Sr5Ba (P4/mmm), on the lattice of Sr5Ca; DFT (PBEsol); calculated band gap Eg: 0.00 eV